Computed values

At the PBEsol level, hafnium germanate (HfGeO4) (#141) shows a mean electronic relative permittivity of 4.308, a mean lattice thermal conductivity at 300 K of 12.98 W/(m K), a lattice thermal conductivity across the c axis at 300 K of 12.36 W/(m K), a lattice thermal conductivity along the c axis at 300 K of 14.21 W/(m K), a mean lattice thermal conductivity at 300 K with a single isotope of each element of 13.07 W/(m K) and a long-wavelength refractive index (mean over directions) of 2.076. At the r2SCAN+D3(BJ)-ATM level, Ga2ScAsS3 (#8) (remark: doubtful) shows a mean electronic relative permittivity of 6.328 and a long-wavelength refractive index (mean over directions) of 2.515. At the HLE16 level, Fr2TlInI6 (#225) (on the lattice of Fr2TlInBr6) shows a mean electronic relative permittivity of 5.217, a long-wavelength refractive index (mean over directions) of 2.284 and a birefringence (extraordinary less ordinary index) of 0.000. Measurements on ZnGeN2 (Pna21) find a refractive index of 2.46 (film, at 632.8 nm, along c, ellipsometry). According to r2SCAN+D3(BJ), orthorhombic ZnGeN2 (Pna21) has a mean electronic relative permittivity of 5.516 and a long-wavelength refractive index (mean over directions) of 2.349. At the r2SCAN+D3(BJ) level, BaSrV2O7 (C2) shows a mean electronic relative permittivity of 3.309 and a long-wavelength refractive index (mean over directions) of 1.819. According to PBEsol, LiYAuGa (#216) (remark: doubtful) has a mean electronic relative permittivity of 23.21 and a long-wavelength refractive index (mean over directions) of 4.817. Experimentally, unstrained Al2O3 (phase not stated) has an electronic permittivity of 3.1 (from n squared) and a refractive index of 1.76 (at 760 nm). At the r2SCAN+D4 level, theta-alumina (+1% biaxial strain in the (001) plane) shows a mean electronic relative permittivity of 2.978 and a long-wavelength refractive index (mean over directions) of 1.726. According to r2SCAN+D3(BJ)-ATM, CsInSe2 (C2/c) has a mean electronic relative permittivity of 4.078 and a long-wavelength refractive index (mean over directions) of 2.019. At the EV93 level, CsBeBr3 (Cmc21) shows a mean electronic relative permittivity of 2.780 and a long-wavelength refractive index (mean over directions) of 1.667. At the PBEsol level, Rb2SeCl4IBr (#107) shows a mean electronic relative permittivity of 4.300, a long-wavelength refractive index (mean over directions) of 2.074 and a birefringence (extraordinary less ordinary index) of 0.245. According to PBEsol, Cs2PbZn2Te4 (C2/m) (remark: doubtful) has a mean electronic relative permittivity of 8.018 and a long-wavelength refractive index (mean over directions) of 2.832. At the r²SCAN level, BaPb3S4 (#65) (+1.6% uniaxial strain along [010]) (remark: doubtful) shows a mean electronic relative permittivity of 9.767 and a long-wavelength refractive index (mean over directions) of 3.125. According to PBEsol, Zn3Ta2O8 (#64) has a mean electronic relative permittivity of 4.312 and a long-wavelength refractive index (mean over directions) of 2.077. At the EV93 level, Rb2Mg3GeP4 (C222) shows a mean electronic relative permittivity of 5.757 and a long-wavelength refractive index (mean over directions) of 2.399. According to r²SCAN, AlGa3S2Se4 (#8) has a mean electronic relative permittivity of 4.933 and a long-wavelength refractive index (mean over directions) of 2.221. At the PBEsol level, NaGeAs (#160) (remark: doubtful) shows a mean electronic relative permittivity of 12.68, a mean lattice thermal conductivity at 300 K of 4.247 W/(m K), a lattice thermal conductivity across the c axis at 300 K of 5.455 W/(m K), a mean lattice thermal conductivity at 300 K with a single isotope of each element of 4.338 W/(m K) and a long-wavelength refractive index (mean over directions) of 3.561. According to PBEsol, Mg2CdZnSe4 (#160) (remark: doubtful) has a mean electronic relative permittivity of 6.058 and a long-wavelength refractive index (mean over directions) of 2.461. At the PBEsol level, Be2Al2Si2P5N (#1) (-1.2% uniaxial strain along [100]) (remark: doubtful) shows a mean electronic relative permittivity of 10.04 and a long-wavelength refractive index (mean over directions) of 3.169. At the r2SCAN+D3(BJ)-ATM level, Cs2Li2ZrSe4 (#21) shows a mean electronic relative permittivity of 3.821 and a long-wavelength refractive index (mean over directions) of 1.955. According to PBEsol, NaCd2InBr6 (#146) has a mean electronic relative permittivity of 4.790 and a long-wavelength refractive index (mean over directions) of 2.188. According to PBEsol, LiAgS (Cmme) has a mean electronic relative permittivity of 5.973 and a long-wavelength refractive index (mean over directions) of 2.444. According to r2SCAN+D3(BJ)-ATM, RbO (#64) has a mean electronic relative permittivity of 2.617 and a long-wavelength refractive index (mean over directions) of 1.618. According to r²SCAN, CaZnW2O8 (#82) has a mean electronic relative permittivity of 4.155, a long-wavelength refractive index (mean over directions) of 2.038 and a birefringence (extraordinary less ordinary index) of -0.002. According to PBEsol, BaScSe2F (#123) (remark: doubtful) has a mean electronic relative permittivity of 7.202, a mean lattice thermal conductivity at 300 K of 4.891 W/(m K), a lattice thermal conductivity across the c axis at 300 K of 3.665 W/(m K), a lattice thermal conductivity along the c axis at 300 K of 7.344 W/(m K), a mean lattice thermal conductivity at 300 K with a single isotope of each element of 4.938 W/(m K) and a long-wavelength refractive index (mean over directions) of 2.684. At the r²SCAN level, FrNa3I4 (#65) shows a mean electronic relative permittivity of 3.043 and a long-wavelength refractive index (mean over directions) of 1.744. According to PBEsol, CdZnSSe (#31) (remark: doubtful) has a mean electronic relative permittivity of 6.790 and a long-wavelength refractive index (mean over directions) of 2.606. According to PBEsol, ordered SnSe1.5S0.5 (#5) (remark: doubtful) has a mean electronic relative permittivity of 7.757 and a long-wavelength refractive index (mean over directions) of 2.785. At the PBEsol level, K2Li2SnTe4 (#42) (+3.6% biaxial strain in the (001) plane, other dimensions held) (remark: doubtful) shows a mean electronic relative permittivity of 6.551 and a long-wavelength refractive index (mean over directions) of 2.559. At the PBEsol level, KLu2NbO6 (#12) shows a mean electronic relative permittivity of 4.261 and a long-wavelength refractive index (mean over directions) of 2.064. According to r2SCAN+D4, K2Cd2STe2 (#12) has a mean electronic relative permittivity of 5.194 and a long-wavelength refractive index (mean over directions) of 2.279. At the r²SCAN level, Al2GaPO7 (Cm) shows a mean electronic relative permittivity of 2.912 and a long-wavelength refractive index (mean over directions) of 1.706. According to PBEsol, Cs2BrClF4 (#10) has a mean electronic relative permittivity of 2.315 and a long-wavelength refractive index (mean over directions) of 1.522.